First-principles data

Within DFT (PBE), MoWGeSi₃ [P4mm] (+3.6% biaxial strain in the (001) plane, other dimensions held) is found to have an avg. NN distance rNN of 2.623 angstrom, a shortest bond length from Si to its first coordination sphere of 2.580 angstrom and a longest Si bond length in the first coordination shell of 2.777 angstrom. MoWSTe₃ [P3m1] (+2% uniaxial strain along [1-100], other dimensions held) was studied in rVV10, where its avg. NN distance rNN equals 2.667 angstrom, its shortest bond length from Mo to its first coordination sphere equals 2.746 angstrom and its longest Mo bond length in the first coordination shell equals 2.764 angstrom. Within rev-vdW-DF2, In₂SbBr [P-6m2] (on the lattice of In2AsBr) is found to have an avg. NN distance rNN of 2.907 angstrom and an avg. NN distance at the Sb site (3 neighbors) of 2.833 angstrom. Within DFT (PBEsol), Zr₄Hf₄C₃N₅ [Cm] (+3.6% shear strain between [100] and [010]) is found to have an avg. NN distance rNN of 2.239 angstrom, a shortest bond length from C to its first coordination sphere of 2.232 angstrom and a longest C bond length in the first coordination shell of 2.350 angstrom.